Simulation summary

H(ads) on Mo(321) predosed with B to 16.2 atoms per nm², 1.11 nm² cell by RPBE//rev-vdW-DF2 (remark: the same calculation in rev-vdW-DF2 missed its lab check on clean surfaces; the search may have missed a lower arrangement of the layer) => formation energy relative to H2(g) -0.48 eV, adsorption energy difference from the bare surface (positive if weaker) 0.21 eV
the gas-phase abstraction Rh(EtCp)(chd) + H → Rh(cyclo[CH2CHCHCHCHCH])(EtCp) + H2, chd: 1,3-cyclohexadiene by ωB97M-V//ωB97X-D3(BJ) => Eckart κ(T) for the highest transition state at T = 100 °C 2.4, Eckart κ(T) for the highest transition state at T = 200 °C 1.7, Eckart κ(T) for the highest transition state at T = 300 °C 1.5, Eckart κ(T) for the highest transition state at T = 400 °C 1.3